First-principles data

- slab model of the orthorhombic Pca21 ZrO₂ (011) surface (free-standing, 4 cation layers), polar c axis, 38 Å² surface cell with 3 H₂O adsorbed per face and 1 H⁺ moved from the P+ face to the P− face: r2SCAN+rVV10 (remark: not checked against measurements; some molecules are loosely bound and turn easily; sensitive to the arrangement of H; the k-mesh can miss a band edge) ionisation energy (polarization's positive face) 6.71 eV, ionisation energy (polarization's negative face) 6.68 eV, electron affinity (polarization's positive face) 2.24 eV, electron affinity (polarization's negative face) 2.21 eV, theoretical band gap (counting any surface states) 4.5 eV
- t-HfO₂ (112) slab in vacuum (P42/nmc, 8 cation layers), indexed with a = 3.6 Å, b = 3.6 Å, c = 5.2 Å, coverage of 1 H₂O per 36 Å² on each surface: r2SCAN+rVV10 (remark: the same calculation in HSE06 missed its lab check; it may have no barrier to the lower form; sensitive to the arrangement of H; only metastable; the k-mesh can miss a band edge) ionisation energy (from the bulk band edge, face with the higher vacuum level) 8.02 eV, ionisation energy (from the bulk band edge, face with the lower vacuum level) 7.83 eV
- slab model of the orthorhombic Pca21 Hf₀.₅Zr₀.₅O₂ (001) surface (free-standing, 4 cation layers), polar c axis, layer-by-layer Hf/Zr ordering, OH⁻ and H⁺ adsorbed on the positive and negative faces respectively, each at 1 per 26 Å²: one-shot HSE06 on r2SCAN+rVV10 orbitals and geometries (remark: this method missed its lab check; sensitive to the arrangement of H; the k-mesh can miss a band edge) ionisation energy (from the bulk band edge, polarization's positive face) 7.71 eV, ionisation energy (from the bulk band edge, polarization's negative face) 7.65 eV